DFT results

* Na3LiBe2F8 [P21/c]: HSE calculated band gap 9.58 eV